Computed values

[r2SCAN+rVV10] triclinic C10H9N3O2 (space group No. 2): formation energy = 0.00 eV per atom
[r2SCAN+rVV10] monoclinic La6CP2S3 (space group No. 12): bulk modulus = 84 GPa
[r2SCAN] W3NiIr4 (space group I4/mmm): states at the Fermi level per eV per atom of its element (W 5d) = 0.55, states at the Fermi level per eV per atom of its element (Ni 3d) = 0.75, states at the Fermi level per eV per atom of its element (Ir 5d) = 0.37
[r2SCAN] CaAg4Zn (space group Pmma): field gradient Vzz (Ca) = 0.44 ×10²¹ V/m², field gradient's asymmetry (Ca) = 0.87, quadrupole coupling size (Ca) = 0.437 MHz, highest NQR line (Ca) = 0.086 MHz, field gradient Vzz (Zn) = 3.17 ×10²¹ V/m², field gradient's asymmetry (Zn) = 0.74
[r2SCAN] Mg2Co2Ge (space group P4/mbm): field gradient Vzz (Mg) = 1.83 ×10²¹ V/m², field gradient's asymmetry (Mg) = 0.05, quadrupole coupling size (Mg) = 8.81 MHz, highest NQR line (Mg) = 2.64 MHz, field gradient Vzz (Co) = 5.95 ×10²¹ V/m², field gradient's asymmetry (Co) = 0.66
[r2SCAN+U] Sr2Fe3Sb(PO4)6 (space group R3): mean electron effective mass = 29.00 electron masses
[r2SCAN+rVV10] SnBi2As3 (space group I4/mmm): formation energy = -0.01 eV per atom
[r2SCAN] tetragonal VNi12Sn3 (space group No. 123): width of hyperbolic range = 0.00 eV, mean interband ε2 from 800 to 2500 nm = 66